First-principles data

Calculations on the initial uptake of dicarbonyl(cyclopentadienyl)(ethyl)ruthenium after the inhibitor aniline (100 Pa; a full layer wherever it stays) on bare Ru(0001) surface relative to amorphous SiO₂ with 4.1 OH nm⁻² (10 Pa precursor partial pressure) with transition-state theory on optB88-vdW//r2SCAN+rVV10 (no better than guessing on published processes) (remark: r2SCAN+rVV10 missed its lab check on sticking probabilities; first steps on ideal surfaces, not a film's selectivity; one patch of a glass that a learned potential made; the slab has a lower form; this approach missed its lab check on selectivity; uptake on Ru(0001) may be too high; uptake on SiO2 is rough) yield a log10(R_Ru(0001)/R_SiO₂) for uptake at 150 °C of 3.1, a log10(R_Ru(0001)/R_SiO₂) for uptake at 250 °C of 3.5 and a log10(R_Ru(0001)/R_SiO₂) for uptake at 350 °C of 3.7.